{"formula": "clean Mo(110) surface", "case": "reaction C4H10O3P* → C4H10O2P* + O* at a full inhibitor layer of butylphosphonic acid (bound by BuPO3H2 → PC4H10O3* + ½ H2; 5.9 per nm²), cell footprint 1.54 nm²", "xc": "transition-state theory on rev-vdW-DF2//r²SCAN+rVV10", "remark": "r2SCAN+rVV10 missed its lab check on layers' densities and losses; a structure isn't fully relaxed; faster ways of decomposing weren't searched; other bonds change too; the product can fall back, so it assumes a further step that takes 1 s; the products may lie far above their lowest places", "log10 of the net rate per site in s⁻¹, ignoring competing reactions (150 °C)": -3.6, "log10 of the net rate per site in s⁻¹, ignoring competing reactions (250 °C)": -0.7, "log10 of the net rate per site in s⁻¹, ignoring competing reactions (350 °C)": -0.3, "log10 of the net rate per site in s⁻¹, ignoring competing reactions (450 °C)": -0.3}
{"formula": "beta-Si3N4", "sg": "P63/m", "case": "Al on Si's site next to a vacancy of N, charge +1, spin 1/2, on the N site with 3 Si at a mean 1.73 Å, about Cs symmetry, nucleus: Si with 4 N at 1.72 to 1.76 Å, 2.97 Å from the atom with the most spin, mean of 2 alike", "xc": "DD-PBE0 on HSE06 geometries", "remark": "this charge is never the stable one", "net spin on the atom (in its Voronoi cell) [electrons]": 0.003}
{"formula": "cubic boron arsenide", "case": "vacancy–hydrogen complex (V_B–Hᵢ), charge -2, atom: As with 1 H at 1.52 Å and 3 B at 2.05 Å, 1.5 Å from the defect", "xc": "PBEsol ΔSCF on r²SCAN geometries", "remark": "such values missed their lab check", "core-level As 3d binding-energy shift (relative to the perfect crystal) [eV]": -0.87}
{"formula": "amorphous InGaZnO4", "case": "reaction Ga-O + H2 → Ga-H + H-O of one molecule with one Ga-O bond, at one 2.13 Å bond picked for a low transition state, with the attacked Ga bonded to 5 O, and the leaving O to 2 Zn, 1 In and 1 Ga at angles of 93°, 121° and 129° to the bond", "xc": "transition-state theory on r²SCAN+rVV10", "remark": "not checked against measurements; a learned potential made the glass; reducing the cations instead may be far more favourable; no tunnelling or back reaction", "log10 of the prefactor in s⁻¹ (including the zero-point term, 25 °C)": 13.4, "log10 of the prefactor in s⁻¹ (including the zero-point term, 400 °C)": 12.9, "log10 of the prefactor in s⁻¹ (including the zero-point term, 900 °C)": 12.7}
{"formula": "vapor-phase conversion of Pt(CH₂CHCH₂)₂ into PtH(CH₂CHCH₂)₂I via HI oxidative addition", "xc": "ωB97M-V//ωB97X-D3(BJ)", "Eckart tunneling factor at the highest transition state (100 °C)": 1, "Eckart tunneling factor at the highest transition state (200 °C)": 1, "Eckart tunneling factor at the highest transition state (300 °C)": 1, "Eckart tunneling factor at the highest transition state (400 °C)": 1}
{"formula": "gas-phase dissociative electron attachment e⁻ + HfPh(OMe)3 → Hf(OMe)3 + Ph⁻", "xc": "B2GP-PLYP-D3(BJ)//ωB97X-D3(BJ)", "remark": "not checked against measurements", "thermochemical threshold energy at 0 K [eV]": 2.90}
{"formula": "amorphous indium zinc oxide with an atomic In:Zn ratio of 5:1", "case": "O atom (bonded to 2 In and 2 Zn; 3.62 Å from the defect) at interstitial H (charge +1; as a hydroxyl; nearest metals In at 2.4 Å, Zn at 2.5 Å, In at 2.6 Å, Zn at 2.9 Å and In at 3.2 Å)", "xc": "DFT-r2SCAN", "remark": "not checked against measurements; a learned potential made the glass; without the cell's charged background, about 0.2 eV higher per unit of positive charge; with the core hole its sign may differ", "initial-state O 1s binding-energy shift (relative to its element's mean in the defect-free film) [eV]": 0.37, "initial-state O 1s binding-energy shift (relative to the same atom without the defect) [eV]": 0.01}
{"formula": "single interstitial Li atom in a-In₂O₃", "case": "charge state +1, averaged over cells", "xc": "PBEsol on r²SCAN geometries", "remark": "not checked against measurements; a learned potential made the glass", "barrier to migrate 10 Å from its lowest site [eV]": 1.34}
{"formula": "parallel bilayer of WSi2N4 on MoSi2N4 midway between AbBcBbA BcCaCcB and AbBcBbA CaAbAaC stacking", "case": "sites labeled bottom to top, uppercase for anions and lowercase for cations, strained to the same lattice parameter", "xc": "r²SCAN+rVV10", "remark": "not checked against measurements", "energy relative to AbBcBbA BcCaCcB stacking [meV per unit cell]": 12.58, "interlayer spacing between the facing atomic planes [Å]": 3.076, "electrostatic potential step (vacuum above minus below) [mV]": 1.2}
{"formula": "Hf₀.₅Zr₀.₅O₂:La (Pca2₁, 12.5% cation-site substitution, 3.12% of O sites vacant for charge balance)", "case": "unstressed, one Hf₁₄Zr₁₄La₄O₆₂ SQS, uniform polarization inversion, SA-type oxygen displacement across the cation planes, Pbcm structure on the path", "xc": "r²SCAN+rVV10", "remark": "not checked against measurements; includes an atom's hop to another site", "switching barrier [meV per formula unit]": 173.0, "energy of the reversed state relative to the start, with the dopants left in place [meV per formula unit]": 54.0, "spontaneous polarization (half the charge switched along c) [μC/cm²]": 72.8}
{"formula": "gas-phase unimolecular decomposition of the RuI(CO)₂ cation to the RuI(CO) cation and neutral CO", "xc": "ωB97M-V//ωB97X-D3(BJ)", "remark": "not checked against measurements", "dissociation energy at 0 K [eV]": 1.72}
{"formula": "diffusion of the O vacancy along the Σ5 (210)[001] symmetric tilt grain boundary in rock-salt MgO", "case": "charge 0", "xc": "DD-PBE0", "remark": "not checked against measurements; not relaxed in its magnetic state", "migration barrier (along [001]) [eV]": 3.06, "migration barrier (along [1-20]) [eV]": 3.38, "migration barrier in the easiest direction minus the bulk's [eV]": -1.88, "migration barrier in the easiest direction minus the bulk's, plus the segregation energy [eV]": -2.46}
{"formula": "In-Ga-Zn oxide (amorphous, 1:3:2 metal atomic ratio)", "case": "O atom (neighbours Ga at 1.85 Å (which has 4 O), Ga at 1.86 Å (4 O), In at 2.30 Å (6 O); 2.38 Å from the defect) at an O vacancy (charge 0; the missing O was bonded to 1 In and 3 Ga; nearest metals Ga at 1.4 Å, Ga at 1.5 Å, Ga at 2.4 Å, In at 2.4 Å and Ga at 3.2 Å)", "xc": "LAK with a full core hole on r²SCAN geometries", "remark": "such values missed their lab check; a learned potential made the glass", "shift of the onset of the O K-edge absorption (relative to the same atom without the defect) [eV]": -0.09, "shift of the centroid of the O K-edge absorption (relative to the same atom without the defect) [eV]": -0.21}
{"formula": "single Ag adatom on clean NiSi(010) (Pnma setting with b as the shortest axis)", "xc": "r²SCAN+rVV10", "remark": "this method missed its lab check on metal adatoms; the thin slab distorts; the surface is metastable, as it has a lower form", "adsorption energy from the free atom (negative if bound) [eV]": -3.114}
{"formula": "interstitial H in amorphous In-Zn-O with an In/Zn atomic ratio of 1/2", "case": "+1 charge state, OH with O bonded to Zn×3 (1.95/1.99/2.04 Å), d(H···O) = 1.49 Å to the next O", "xc": "DFT-r2SCAN", "remark": "a learned potential made the glass; this method's wavenumbers just missed their lab check", "harmonic O-H stretch wavenumber [cm-1]": 2459, "O-H bond length [Å]": 1.030, "Bader charge of H [e]": 0.64}
{"formula": "near-interfacial V_O in an amorphous HfO₂/In₂O₃ bilayer, both layers amorphous", "case": "5.4 Å into the amorphous HfO2 from interface 1, total charge +1, reaction: H in the O vacancy → the vacancy + H on a nearby anion", "xc": "HSE06 + transition-state theory with a kT/h prefactor", "remark": "one path at one site in one model; an end point may not be fully relaxed; not checked against measurements", "log10 of the zero-point-corrected forward rate per second (at 125 °C)": -16.2, "log10 of the zero-point-corrected forward rate per second (at 400 °C)": -4.1}